[RPBE on r2SCAN geometries] MoP (molybdenum phosphide) (P-6m2), Cd diffusing by the vacancy mechanism, substituting for P, as a complex with a vacant P site (remark: the same calculation in r2SCAN missed its lab check): activation energy of diffusion at a fixed vacancy concentration = 1.65 eV
[RPBE on r2SCAN geometries] RhAl (rhodium aluminide) (Pm-3m), K diffusing by the vacancy mechanism, substituting for Al, as a complex with a vacant Al site (remark: the same calculation in r2SCAN missed its lab check; an upper bound): activation energy of diffusion at a fixed vacancy concentration = 1.79 eV